Calculated properties

ordered ferroelectric HfZrO4 [Pc], interstitial Ga (Ga_{i}) diffusion, 1+ charge state by HSE06 → migration barrier (along [1 0 0]) 1.61 eV
In2O3, Li migration by the interstitial mechanism, bixbyite, charge +1 by RPA+ on HSE06's orbitals (remark: this method missed its lab check) → migration barrier (in all three dimensions) 0.46 eV
zinc-blende BN, interstitial Ag (Ag_{i}) diffusion, 1+ charge state by RPA+ on r2SCAN's orbitals (remark: this method missed its lab check) → migration barrier (in all three dimensions) 1.41 eV
ordered zinc-blende InGaAs2, interstitial S (S_{i}) diffusion, neutral charge state by RPA+ on HSE06's orbitals (remark: The program warned of gap_may_close) → migration barrier (within the (0 0 1) plane) 0.90 eV
HfO2 [Pca21], As migration by the interstitial mechanism, polar orthorhombic, charge -1 by r2SCAN → migration barrier (along [1 0 0]) 0.56 eV, upper bound on the migration barrier (within the (0 1 0) plane) 1.27 eV, upper bound on the migration barrier (in all three dimensions) 2.08 eV
ZnO, Ca–vacancy pair moving on the Zn sublattice, 2- charge state by r2SCAN (remark: this method missed its lab check) → migration barrier (within the (0 0 1) plane) 1.17 eV
C [Fd-3m], Cr migration by the interstitial mechanism, diamond-cubic, charge 0 by r2SCAN (remark: At the highest saddle the closed shell isn't the lowest electronic state) → migration barrier (in all three dimensions) 3.28 eV
anatase TiO2, interstitial He (He_{i}) diffusion, neutral charge state by RPA+ on r2SCAN's orbitals (remark: this method missed its lab check) → migration barrier (in all three dimensions) 0.21 eV
α-quartz GeO2 [P3121], interstitial Ta (Ta_{i}) diffusion, 2+ charge state, unpaired electrons: 1 by HSE06 (remark: In r2SCAN a form with the displaced host atom further from the guest, or the host further rearranged, lies up to 0.3 eV below the lowest compact form) → migration barrier (along [0 0 1]) 0.88 eV
ZrO2, Si migration by the interstitial mechanism, monoclinic, charge +4 by RPA+ on r2SCAN's orbitals (remark: this method missed its lab check) → migration barrier (within the (1 0 0) plane) 2.38 eV
ZnSe, interstitial B (B_{i}) diffusion, 3+ charge state by RPA+ on r2SCAN's orbitals (remark: this method missed its lab check) → migration barrier (in all three dimensions) 1.04 eV
bixbyite Sc2O3 [Ia-3], interstitial P (P_{i}) diffusion, 5+ charge state by r2SCAN (remark: r2SCAN's barrier changed by -0.66 eV from the smaller supercell to the larger, so it may not be converged in the cell's size) → migration barrier (in all three dimensions) 2.35 eV
hexagonal La2O3, interstitial Si (Si_{i}) diffusion, neutral charge state by RPA+ on r2SCAN's orbitals (remark: this method missed its lab check) → migration barrier (within the (0 0 1) plane) 1.07 eV
ZnTe, interstitial Al (Al_{i}) diffusion, 1+ charge state by RPA+ on HSE06's orbitals (remark: this method missed its lab check) → migration barrier (in all three dimensions) 0.98 eV
GaSb, interstitial Ca (Ca_{i}) diffusion, 2+ charge state by HSE06 → migration barrier (in all three dimensions) 1.50 eV
zinc-blende BAs [F-43m], interstitial Cl (Cl_{i}) diffusion, 1- charge state by r2SCAN → migration barrier (in all three dimensions) 1.59 eV
SiC [P63mc], S migration by the interstitial mechanism, 4H, charge +2, unpaired electrons: 2 by r2SCAN (remark: The search reached its limit of time before it had tried every likely hop, so a lower path is likelier than usual; In r2SCAN, with 0 unpaired electrons, a form that isn't compact lies up to 1.0 eV below the one that the barrier counts from; In r2SCAN, in the spin of this record, a form with the displaced host atom further from the guest, or the host further rearranged, lies up to 0.4 eV below the lowest compact form; If the spin changes on the way, to 0 unpaired electrons, the barrier in r2SCAN could be as low as 2.37 eV; If the spin changes on the way, to 0 unpaired electrons, the barrier in HSE06 could be as low as 2.30 eV) → migration barrier (within the (0 0 1) plane) 2.81 eV
zinc-blende ZnS [F-43m], interstitial N (N_{i}) diffusion, 1- charge state by HSE06 → migration barrier (in all three dimensions) 1.66 eV
θ-Al2O3 [C2/m], interstitial Ga (Ga_{i}) diffusion, 3+ charge state by HSE06 → migration barrier (along [0 1 0]) 0.67 eV
bulk 2H-WS2, interstitial H (H_{i}) diffusion, 1+ charge state by HSE06 (remark: this method missed its lab check) → migration barrier (within the (0 0 1) plane) 0.29 eV
orthorhombic YF3 [Pnma], interstitial H (H_{i}) diffusion, 1- charge state by HSE06 → migration barrier (in all three dimensions) 0.46 eV
AlAs [F-43m], Sb migration by the vacancy mechanism, zinc-blende, on As's site, paired with a vacancy of As, charge -1 by HSE06 → migration barrier (in all three dimensions) 2.70 eV, top of the highest hop in which the guest moves 2.30 eV
rhombohedral LaAlO3 [R-3c], interstitial In (In_{i}) diffusion, 1+ charge state by HSE06 (remark: r2SCAN's barrier changed by -0.31 eV from the smaller supercell to the larger, so it may not be converged in the cell's size) → migration barrier (within the (0 0 1) plane) 0.94 eV
CdTe, interstitial Al (Al_{i}) diffusion, 1+ charge state by HSE06 (remark: In earlier runs, with structures that HSE06 relaxed itself, its barrier was 0.68 eV, so r2SCAN's may not suit this or the later methods; this method missed its lab check) → migration barrier (in all three dimensions) 0.43 eV